MnFeAl<sub>2</sub> [P4/mmm, No. 123]
functional: r2SCAN meta-GGA
resistivity scaling figure of merit ρ<sub>0</sub> × λ: 16.9 10⁻¹⁶ Ω m²
ρ<sub>0λ</sub> along the optimal transport axis: 16.7 10⁻¹⁶ Ω m²
ρλ figure of merit along the least favorable axis: 17.0 10⁻¹⁶ Ω m²
current spin polarization (I<sub>maj</sub> − I<sub>min</sub>)/(I<sub>maj</sub> + I<sub>min</sub>): 0.00 %